Compound & Symmetry & Functional & Remark & Average volume per atom [A^3/atom] \\
\hline
TiPt$_3$Cu$_2$ & P2/m, monoclinic & EAM (force field) & doubtful: it relaxed to a cell whose proportions differ from the given one's by over 8% & 14 \\
Ti5Ni3 & Im-3m & EAM (force field) & - & 15 \\